MACE-MPA-0 (machine-learned potential) predicts that Al$_3$AuLa$_3$Si$_2$ (No. 189) has a G$_{VRH}$ of 33.52 GPa, an E$_{VRH}$ of 88.47 GPa, a stiffness matrix element C11 of 98.71 GPa, a stiffness matrix element C12 of 67.92 GPa, a stiffness matrix element C13 of 62.92 GPa and a stiffness matrix element C33 of 168.6 GPa. r²SCAN gives Cl$_6$Rb$_2$Ta (No. 225) an average volume per atom of 28.1 Å³ per atom. r2SCAN-L predicts that Al$_2$CuNi$_2$Pt(110) (No. 99) (8.2 Å thick film) (remark: doubtful: it includes the strain energy of another functional's geometry) has a surface formation energy of 1.48 J m-2. r²SCAN predicts that an antimony-for-tellurium substitution in AlCuSeTe (No. 9) (1 out of 8) has a lattice parameter along the a axis of 8.201 Å, a b-axis lattice constant of 8.242 Å, a c of 7.020 Å, a mean dopant–neighbour distance over the 4 closest atoms of 2.568 Å and a relative change in volume per atom of 0.086 %. PET-MAD-S 1.6 (machine-learned potential) gives PtTi$_2$ (No. 139) a bulk modulus B$_0$ of 144 GPa. r2SCAN+SOC predicts that a gold-for-copper substitution in AsCuPd$_2$ (No. 225) (1 out of 8) has a density of states N(E) averaged over approximately E$_F$ ± 0.4 eV of 0.395 states/eV per atom. r2SCAN+D3(BJ)-ATM gives P substituting for N (next to 1 S and 1 V) in VS2N3Cl2 (P-1) (16.7% P) (remark: doubtful: differences from other cells or methods may come from unequal k-meshes, smearings or other settings) a largest on-site spin moment of 0.874 μ_B. WC gives Ca$_3$Cl$_6$Hg$_3$O$_6$Pb$_2$Sn (No. 8) (remark: doubtful: it includes the strain energy of another functional's geometry) an E$_f$ of -1.68 eV per atom. LDA gives the (100) surface of Sc5AsSe5 (C2/m) (11.4 Å film) a density of states N(E) averaged over approximately E$_F$ ± 0.2 eV of 0.561 states/eV per atom. r²SCAN predicts that a neutral Al vacancy (8-fold site) in RuNi4Al5 (P4/m) (30-atom cell) has a density of states N(E) averaged over approximately E$_F$ ± 0.4 eV of 0.453 states/eV per atom. PBEsol gives a neutral In interstitial in Y3PtAuAgIn3 (P3) (27-atom cell) a density of states N(E) averaged over approximately E$_F$ ± 0.4 eV of 0.364 states/eV per atom. r2SCAN+SOC predicts that a sheet of Hf3TaSe8 (P2/m) (2 layers) has a WF of 5.05 eV. PBEsol gives AsSc$_4$Te$_4$ (No. 87) a bulk modulus B$_0$ of 55 GPa. Experimentally, UO2 (Fm-3m) has a = 5.47 Å (cubic). PBEsol predicts that cubic uranium dioxide has a lattice parameter along the a axis of 5.351 Å. r2SCAN+rVV10 gives Zn substituting for Ti in B11 TiAu (P4/nmm) (1 in 16) a ΔE$_{sub}$ of 1.14 eV. r²SCAN gives a neutral platinum monovacancy in CaLa$_2$Pt$_2$ (No. 127) (30-atom host supercell, chemical potentials taken from the elemental phases) a defect formation energy of 2.66 eV.